First-principles data

Formula	Symmetry	System	Method	Remark	Carbon 1s initial-state chemical shift in binding energy, referenced to the perfect lattice and averaged over the 3 atoms in the lower-valued of 2 distinct sets lying 2.2 Å from the centre of the defect [eV]	Initial-state C 1s core-level binding energy shift relative to the pristine crystal for an atom 2.2 Å from the defect center (higher value of 2 inequivalent site types at that distance) [eV]
4H-SiC	No. 186	Hg at the Si position, 4H polytype, charge -2, on the Si site with 4 C at 1.89 to 1.90 Å	r2SCAN	such values missed their lab check	-1.57	-1.49